First-principles data

At the harmonic transition-state theory on optB88-vdW//rev-vdW-DF2 level, Si2H6* → SiH3SiH2* + H* on Ru/Si-terminated CsCl-type RuSi(110) with 14.4 Si/nm² preadsorbed (supercell area of 0.97 nm²) (remark: the same calculation in rev-vdW-DF2 missed its lab check on clean surfaces' barriers; the surface itself rearranges) shows a log10 of the reverse rate coefficient in s⁻¹ per surface site at 300 °C, for unit coverages of the reacting species of 1.7.